hexagonal SnPtLa (P-6m2), -3.6% equibiaxial strain in (11-20), other strain components zero
functional: PBEsol
remark: without LO-TO splitting
highest-frequency Γ mode without LO–TO splitting: 202 cm^-1

trigonal PtHfS3Te (P3m1)
functional: HSE06+D3(BJ)
ΔH_f: -1.13 eV atom⁻¹